First-principles data

r2SCAN ΔSCF on r2SCAN+rVV10 geometries run on bare bixbyite In2O3(111), O atom (in HO2; bonded to H and O, and to In of the surface) of reacted H2O2 (split into HO2 (on In) and H (on O)), coverage 0.56 per nm² (remark: not checked against measurements; other products may be lower) finished: initial-state part of the O 1s shift (relative to O bonded to H and O in gaseous H2O2) = 1.11 eV
r2SCAN ΔSCF on r2SCAN+rVV10 geometries run on (0001)-oriented hexagonal La2O3 with a hydroxylated surface carrying 10.0 OH sites per nm², O atom (in C3H7AlO; bonded to C and Al) of the adsorbed product of the step O-H* + O-AlMe(OiPr)* → (O)2Al(OiPr)* + CH4 (earlier: AlMe2(OiPr) monomer binds at O-H and loses Me as CH4), coverage 0.83 per nm² (remark: its lab check passed, but had no case like this; one of several forms of this termination; the surface is metastable, as it has a lower form; the substrate's O line converged slowly; the product may have lower forms) finished: initial-state part of the O 1s shift (relative to the substrate's own line) = 1.23 eV
r2SCAN ΔSCF on r2SCAN+rVV10 geometries run on Si(100)(2×1) with 0.5 ML OH and 0.5 ML H paired on each dimer, with OH confined to one side of the row, O atom (in a molecule with no bond to the surface; bonded to C; accepting 2 H bonds from O) of intact adsorbed benzaldehyde, coverage 0.85 per nm² (remark: not checked against measurements; the surface is metastable, as it has a lower form; at best metastable, as a reacted form is lower) finished: initial-state part of the O 1s shift (relative to O bonded to C in gaseous benzaldehyde) = 1.33 eV
PBEsol ΔSCF on HSE06 geometries run on all-amorphous ZrO2-on-Al2O3 stack, O atom (bonded to 4 Zr at 2.18 to 2.44 Å; 4.6 Å from the defect's centre; 5.4 Å into the amorphous ZrO2 from the other interface) at an O vacancy (charge +1; spin moment 1 μB; 5.6 Å into the amorphous ZrO2 from the interface) in a stack (remark: atoms' shifts narrowly missed their lab check; one small model of the interface; includes a wider rearrangement of the stack) finished: initial-state part of the O 1s shift (relative to the mean line inside the amorphous ZrO2 without the defect) = 0.20 eV, final-state (screening) part of the O 1s shift (relative to the mean line inside the amorphous ZrO2 without the defect) = -0.20 eV
PBEsol ΔSCF on HSE06 geometries run on o-phase Hf0.5Zr0.5O2(100) on an amorphous SiO2 layer, O atom (bonded to 2 Hf at 2.06 to 2.36 Å and 2 Zr at 2.14 to 2.28 Å; 2.4 Å from the defect's centre; 5.4 Å into the orthorhombic Hf0.5Zr0.5O2 from the interface) at an O vacancy (charge +1; spin moment 1 μB; 4.5 Å into the orthorhombic Hf0.5Zr0.5O2 from the interface) in a stack (remark: atoms' shifts narrowly missed their lab check; one small model of the interface; the alloy is an ordered stand-in) finished: initial-state part of the O 1s shift (relative to the same atom without the defect) = 0.32 eV, final-state (screening) part of the O 1s shift (relative to the same atom without the defect) = -0.11 eV
PBEsol ΔSCF on HSE06 geometries run on SiO2 film on (1-100)-oriented 4H-SiC, O atom (bonded to 2 Si at 1.60 to 1.61 Å with an angle of 155°; 5.3 Å from the defect's centre; 6.1 Å into the amorphous SiO2 from the other interface) at an O vacancy (charge +1; spin moment 1 μB; 4.6 Å into the amorphous SiO2 from the interface) in a stack (remark: atoms' shifts narrowly missed their lab check; one small model of the interface; atoms move off their sites) finished: initial-state part of the O 1s shift (relative to the same atom without the defect) = 0.14 eV, final-state (screening) part of the O 1s shift (relative to the same atom without the defect) = 0.00 eV
r2SCAN ΔSCF on r2SCAN+rVV10 geometries run on clean (111) surface of copper, O atom (bonded to C and Si; one of 3 alike) of intact adsorbed (3-aminopropyl)triethoxysilane, coverage 0.67 per nm² (remark: not checked against measurements) finished: initial-state part of the O 1s shift (relative to O bonded to C and Si in gaseous APTES, after adding the adsorbate-free surface's work function) = 1.21 eV
PBEsol ΔSCF on HSE06 geometries run on o-phase Hf0.5Zr0.5O2(100) on an amorphous Al2O3 layer, O atom (bonded to 3 Al at 1.77 to 1.85 Å; 2.7 Å from the defect's centre; 2.4 Å into the amorphous Al2O3 from the interface) at an O vacancy (charge -1; spin moment 1 μB; at the interface) in a stack (remark: atoms' shifts narrowly missed their lab check; one small model of the interface; the alloy is an ordered stand-in; includes this model's interface dipole) finished: initial-state part of the O 1s shift (relative to the mean line inside the orthorhombic Hf0.5Zr0.5O2 without the defect) = -0.60 eV, final-state (screening) part of the O 1s shift (relative to the mean line inside the orthorhombic Hf0.5Zr0.5O2 without the defect) = 0.79 eV